gaseous BMe(OtBu) (name: (tert-butoxo)(methyl)boron) was studied in ωB97M-V//ωB97X-D3(BJ), where its ΔE for cation relaxation from the neutral equilibrium structure equals -1.72 eV.
Within ωB97M-V//ωB97X-D3(BJ), gaseous CuF(dmap) (name: (1-dimethylamino-2-propoxo)fluorocopper) (remark: a ground state's spin is unsure; the ion is at best metastable) is found to have a ΔE for cation relaxation from the neutral equilibrium structure of -0.19 eV.
gaseous CoCl2(tmeda) (name: dichloro(tetramethylethylenediamine)cobalt) was studied in ωB97M-V//ωB97X-D3(BJ), where its ΔE for cation relaxation from the neutral equilibrium structure equals -0.32 eV and its anion energy change on optimisation from the neutral molecule's geometry equals -0.22 eV.
gaseous Nb(NtBu)Cl2 (name: (tert-butylimido)dichloroniobium) was studied in ωB97M-V//ωB97X-D3(BJ), where its ΔE for cation relaxation from the neutral equilibrium structure equals -0.41 eV.
Within ωB97M-V//ωB97X-D3(BJ), gaseous In(C5Me5)Me2 (name: dimethyl(pentamethylcyclopentadienyl)indium) is found to have a ΔE for cation relaxation from the neutral equilibrium structure of -0.54 eV.
gaseous MoH2F4 (name: tetrafluorodihydridomolybdenum) was studied in ωB97M-V//ωB97X-D3(BJ), where its energy of the rearranged cation relative to the cation at the neutral geometry equals -3.91 eV and its anion energy change on optimisation from the neutral molecule's geometry equals -0.55 eV.
gaseous IrF4 (name: iridium tetrafluoride) was studied in ωB97M-V//ωB97X-D3(BJ) (remark: a ground state's spin is unsure), where its ΔE for cation relaxation from the neutral equilibrium structure equals -0.24 eV.
gaseous SiCl3(OAc) (name: (acetato)trichlorosilane) was studied in ωB97M-V//ωB97X-D3(BJ), where its ΔE for cation relaxation from the neutral equilibrium structure equals -0.68 eV.
Within ωB97M-V//ωB97X-D3(BJ), gaseous HfCl2(NMe2)2 (name: dichlorobis(dimethylamido)hafnium) is found to have a ΔE for cation relaxation from the neutral equilibrium structure of -0.61 eV.
gaseous InMePh (name: methyl(phenyl)indium) was studied in ωB97M-V//ωB97X-D3(BJ), where its ΔE for cation relaxation from the neutral equilibrium structure equals -1.13 eV and its anion energy change on optimisation from the neutral molecule's geometry equals -0.42 eV.
gaseous NbH4 (name: niobium tetrahydride) was studied in ωB97M-V//ωB97X-D3(BJ), where its energy of the rearranged cation relative to the cation at the neutral geometry equals -0.82 eV and its anion energy change on optimisation from the neutral molecule's geometry equals -0.15 eV.
Within ωB97M-V//ωB97X-D3(BJ), gaseous InMe2(GeH3) (name: (germyl)dimethylindium) is found to have a ΔE for cation relaxation from the neutral equilibrium structure of -0.93 eV and an anion energy change on optimisation from the neutral molecule's geometry of -0.59 eV.
Within ωB97M-V//ωB97X-D3(BJ), gaseous PdO(OH) (name: hydroxooxopalladium) (remark: spin-contaminated) is found to have a ΔE for cation relaxation from the neutral equilibrium structure of -0.07 eV.
Within ωB97M-V//ωB97X-D3(BJ), gaseous AsOBr (name: bromooxoarsenic) is found to have a ΔE for cation relaxation from the neutral equilibrium structure of -0.18 eV and an anion energy change on optimisation from the neutral molecule's geometry of -0.27 eV.
gaseous Ni(dmamp) (name: (1-dimethylamino-2-methyl-2-propoxo)nickel) was studied in ωB97M-V//ωB97X-D3(BJ), where its ΔE for cation relaxation from the neutral equilibrium structure equals -0.24 eV.
Within ωB97M-V//ωB97X-D3(BJ), gaseous Si(vinyl)F2 (name: difluoro(vinyl)silicon) is found to have a ΔE for cation relaxation from the neutral equilibrium structure of -1.32 eV and an anion energy change on optimisation from the neutral molecule's geometry of -0.70 eV.
Within ωB97M-V//ωB97X-D3(BJ), gaseous Nb(NtBu)Cl (name: (tert-butylimido)chloroniobium) is found to have a ΔE for cation relaxation from the neutral equilibrium structure of -0.20 eV.
gaseous ReBr5 (name: rhenium pentabromide) was studied in ωB97M-V//ωB97X-D3(BJ), where its ΔE for cation relaxation from the neutral equilibrium structure equals -0.20 eV and its anion energy change on optimisation from the neutral molecule's geometry equals -0.68 eV.
gaseous Ga(OAc)3 (name: tris(acetato)gallium) was studied in ωB97M-V//ωB97X-D3(BJ), where its energy of the rearranged cation relative to the cation at the neutral geometry equals -1.17 eV.
Within ωB97M-V//ωB97X-D3(BJ), gaseous Co(MeCp)(CO) (name: carbonyl(methylcyclopentadienyl)cobalt) (remark: a ground state's spin is unsure) is found to have a ΔE for cation relaxation from the neutral equilibrium structure of -0.28 eV.
gaseous Mo(C2Me2)(CO)4 (name: (2-butyne)tetracarbonylmolybdenum) was studied in ωB97M-V//ωB97X-D3(BJ), where its ΔE for cation relaxation from the neutral equilibrium structure equals -0.31 eV and its anion energy change on optimisation from the neutral molecule's geometry equals -0.21 eV.
gaseous Mo(O)H (name: hydridooxomolybdenum) was studied in ωB97M-V//ωB97X-D3(BJ), where its ΔE for cation relaxation from the neutral equilibrium structure equals -0.18 eV.
Within ωB97M-V//ωB97X-D3(BJ), gaseous GeCl2(NH2)2 (name: diaminodichlorogermane) is found to have a ΔE for cation relaxation from the neutral equilibrium structure of -0.97 eV.
Within ωB97M-V//ωB97X-D3(BJ), gaseous CoCl(CO) (name: carbonylchlorocobalt) is found to have a ΔE for cation relaxation from the neutral equilibrium structure of -0.47 eV.